DFT results

## spinel cadmium dichromium tetraoxide (Fd-3m, #227), spins alternating (001) planes
PBE+U results
remark: doubtful: it includes the strain energy of another functional's geometry
energy relative to the ferromagnetic start: 2.98 meV per Cr atom

## orthorhombic lanthanum orthochromite, spins alternating (001) planes
PBE+U results
remark: doubtful: it includes the strain energy of another functional's geometry
energy relative to the ferromagnetic start: -22.92 meV per Cr atom

## monoclinic Cr1 Li1 O6 Si2 (C2/c, #15), no spin
DFT (r2SCAN) results
energy relative to the ferromagnetic start: 2622 meV per Cr atom

## orthorhombic chromium orthoniobate (Cmmm, #65), no spin
DFT (r2SCAN) results
remark: doubtful: it includes the strain energy of another functional's geometry
energy relative to the ferromagnetic start: 2335 meV per Cr atom

## tetragonal Cr2 O1 Se1 (P-4m2, #115), spins alternating (110) planes
DFT (PBE) results
remark: doubtful: it includes the strain energy of another functional's geometry
energy relative to the ferromagnetic start: -209.5 meV per Cr atom

## CrF3 (R-3c), no spin
hybrid DFT (HSE06) results
remark: doubtful: it includes the strain energy of another functional's geometry
energy relative to the ferromagnetic start: 3864 meV per Cr atom

## cadmium thiochromite thiospinel, no spin
DFT (PBEsol) results
energy relative to the ferromagnetic start: 1144 meV per Cr atom

## orthorhombic chromium thiobromide (Pmmn, #59), no spin
DFT (PBEsol) results
remark: doubtful: it includes the strain energy of another functional's geometry
energy relative to the ferromagnetic start: 846.7 meV per Cr atom

## monoclinic Cr3 K1 O8 (C2/m, #12), spins alternating (010) planes
LDA+U results
remark: doubtful: it includes the strain energy of another functional's geometry
energy relative to the ferromagnetic start: 11.33 meV per Cr atom

## spinel zinc thiochromite (Fd-3m, #227), no spin
PBE+U results
remark: doubtful: it includes the strain energy of another functional's geometry
energy relative to the ferromagnetic start: 2840 meV per Cr atom

## TaCr5N6 (Cm), no spin
DFT-LDA results
remark: doubtful: it includes the strain energy of another functional's geometry
energy relative to the ferromagnetic start: -3.39 meV per Cr atom

## cubic Cr4 Mg1 O8 (F-43m, #216), no spin
DFT (PBEsol) results
remark: doubtful: it includes the strain energy of another functional's geometry
energy relative to the ferromagnetic start: 507.6 meV per Cr atom